DFT results

According to HSE, TiVC [I-4m2] has a density of states N(E) averaged over approximately E_F ± 0.2 eV of 0.350 states/eV per atom.
At the GAM level, the (010) facet of AlAuCaSr [Amm2] (8.7 Å thick film) shows a density of states N(E) averaged over approximately E_F ± 0.2 eV of 0.788 states/eV per atom.
At the r²SCAN level, the (101̄0) facet of AuZr₃Hf₃Sb₂ [P6̄2m] (13.3 Å thick film) shows a density of states N(E) averaged over approximately E_F ± 0.2 eV of 0.963 states/eV per atom.
At the r2SCAN+SOC level, the (100) facet of Ru₂LaSiAs [I4mm] (6.3 Å thick film) shows a density of states N(E) averaged over approximately E_F ± 0.2 eV of 0.743 states/eV per atom.
According to MGGAC, the (010) surface of HfRhAs [Pnma] (7.8 Å film) has a density of states N(E) averaged over approximately E_F ± 0.2 eV of 0.480 states/eV per atom.
According to r2SCAN+SOC, the (001) facet of Zn₄Au₂Zr₃ [C2/m] (21.0 Å thick film) has a density of states N(E) averaged over approximately E_F ± 0.2 eV of 0.666 states/eV per atom.
According to r2SCAN+D3(BJ), the (100) facet of VTiO₄ [I4₁md] (9.7 Å thick film) has a density of states N(E) averaged over approximately E_F ± 0.2 eV of 0.167 states/eV per atom, a spin polarization near the Fermi level of 99.70 % and a largest atomic spin magnetic moment of 1.458 μ_B.
At the GGA-PBEsol level, the (100) facet of Pd₇V [I4/mmm] (9.7 Å thick film) shows a density of states N(E) averaged over approximately E_F ± 0.2 eV of 1.020 states/eV per atom, a spin polarization near the Fermi level of 21.34 % and a largest atomic spin magnetic moment of 0.920 μ_B.